| crystal | space group | method | remark | highest Γ-point phonon frequency [cm⁻¹] |
|---|---|---|---|---|
| monoclinic magnesium nickel oxide (Mg₄NiO₅) | C2/m | GGA-PBEsol | without LO-TO splitting | 571 |
| rhombohedral calcium tantalum nitride (CaTaN₂) | R-3m | GGA-PBEsol | without LO-TO splitting | 622 |
| tetragonal Mg₃Au₂Zn intermetallic | P4/mmm | GGA-PBEsol | without LO-TO splitting | 280 |
| rhombohedral In₄P₃Sb | R3m | PET-OMat-S (machine-learned potential) | without LO-TO splitting | 302 |
| rhombohedral Ir₂CuAl₄ intermetallic | R-3m | MACE-MPA-0 (machine-learned potential) | without LO-TO splitting | 336 |
| tetragonal CoNiCu₃ intermetallic | I4mm | EAM (force field) | without LO-TO splitting | 289 |
| orthorhombic CrCo₂ intermetallic | Cmcm | GGA-PBEsol | without LO-TO splitting | 319 |
| Mo2Ge3 | C2/m | MACE-MPA-0 (machine-learned potential) | without LO-TO splitting | 242 |
| Ti2Nb3Ru5 | C2/m | GGA-PBEsol | without LO-TO splitting | 271 |
| NbV2Mo | P4/mmm | GGA-PBEsol | without LO-TO splitting | 283 |
| tetragonal BaPt₂Zn₂ intermetallic | I4/mmm | MACE-MPA-0 (machine-learned potential) | without LO-TO splitting | 150 |
| monoclinic zirconium titanium iodide (ZrTiI₄) | Cm | rVV10 | without LO-TO splitting | 246 |
| cubic Nb₃V intermetallic | Fm-3m | PET-MAD-S 1.6 (machine-learned potential) | without LO-TO splitting | 208 |
| MgCdZn4O6 | C2/m | MACE-MPA-0 (machine-learned potential) | without LO-TO splitting | 517 |
| tetragonal BaPt₂Al₂ intermetallic | I4/mmm | SevenNet-l3i5 (machine-learned potential) | without LO-TO splitting | 271 |
| rhombohedral In₅NAs₃Sb | R3m | PET-OMAD-S (machine-learned potential) | without LO-TO splitting | 493 |
| trigonal CdTlSbCl₆ | P312 | GGA-PBEsol | without LO-TO splitting | 247 |
| monoclinic ruthenium bismuth oxide (RuBiO₄) | P2₁/c | r²SCAN | without LO-TO splitting | 657 |
| tetragonal Ti₂Pd₂Ag intermetallic | P4/mbm | GGA-PBEsol | without LO-TO splitting | 285 |
| tetragonal tantalum tungsten molybdenum silicide (TaWMoSi₆) | I4mm | GGA-PBEsol | without LO-TO splitting | 428 |
| tetragonal Hf₃Au₅ intermetallic | P4/mmm | GGA-PBEsol | without LO-TO splitting | 153 |
| rhombohedral Pt₆Ba₂GeAs | R-3m | PET-MAD-S 1.6 (machine-learned potential) | without LO-TO splitting | 282 |
| orthorhombic Pt₆Cu₅Al intermetallic | Cmmm | MACE-MPA-0 (machine-learned potential) | without LO-TO splitting | 273 |
| Nb6Mo5Co | Immm | GGA-PBEsol | without LO-TO splitting | 258 |